Computed values

Compound & Space group & Theory & Remark & Debye temperature (elastic) [K] \\
\hline
HfZrGeP & R3m & GGA-PBEsol & - & 276.8 \\
TaWRu4Ir2 & C2/m & GGA-PBEsol & - & 452.9 \\
Pb$_4$GeSn$_3$ & P2 & HSE & - & 160.1 \\
Be$_2$Zn$_2$STe$_3$ & P$\bar{4}$m2 & GGA-PBEsol & - & 290.4 \\
La2SbTe & P4/mmm & GGA-PBEsol & - & 224.0 \\
Mg2ScCu & F-43m & GGA-PBEsol & - & 384.1 \\
Ba$_4$ZrSnO$_8$ & Cmmm & rigid-ion Morse (force field) & - & 369.7 \\
RuTi$_2$ & I4/mmm & GGA-PBEsol & - & 470.9 \\
TiAg2 & P6/mmm & DFT-LDA & - & 300.3 \\
TaCu & P-6m2 & HSE12s+SOC & - & 274.1 \\
CaMgPH & P4/nmm & LDA+SOC & - & 488.3 \\
K5H4F & R-3m & AM05 & - & 316.0 \\
GaAl$_3$As$_3$Sb & Amm2 & GGA-PBEsol & - & 334.4 \\
Cs$_3$F$_2$Br & P$\bar{3}$m1 & GGA-PBEsol & - & 143.7 \\
LiAlSnPbO$_6$ & R3 & GGA-PBEsol & - & 483.8 \\
MgLi2SnSe3Te & Cm & GGA-PBEsol & - & 190.7 \\
TiAlC$_2$ & P4/mmm & DFT-LDA & - & 813.0 \\
Ga$_3$AlP$_2$Sb$_2$ & Cmm2 & SevenNet-0 (machine-learned potential) & - & 244.5 \\
Al6 Fe4 Ir1 Ru1 & No. 139 & r²SCAN & doubtful & 345.5 \\
NaLa2TaS6 & P21/c & MACE-MPA-0+D3(BJ) (machine-learned potential) & - & 291.0 \\
BaAs$_2$P & C2/m & GGA-PBEsol & - & 239.0 \\
PdAu$_2$In & P4/mmm & HSE & - & 170.8 \\
SrAg2Se2 & P-3m1 & GGA-PBEsol & - & 190.1 \\
GaAlB$_2$As$_4$ & Amm2 & SevenNet-l3i5 (machine-learned potential) & - & 342.7 \\
RbYLuF$_7$ & Amm2 & GGA-PBEsol & - & 303.0 \\
ScRhPt2 & P4/mmm & HSE & - & 371.5 \\
YNiGe$_2$ & R$\bar{3}$m & GGA-PBEsol & - & 346.7 \\
AgCuZnSiS4 & I-4 & GGA-PBEsol & - & 321.9 \\
Pb$_2$GeSn & Pmm2 & GGA-PBEsol & - & 141.2 \\
Mg$_2$Bi$_2$O$_7$ & C2/m & GGA-PBEsol & - & 277.0 \\
BeHgS$_2$ & I$\bar{4}$2d & GGA-PBEsol & - & 297.6 \\
NaCP & Cc & GGA-PBEsol & - & 227.4 \\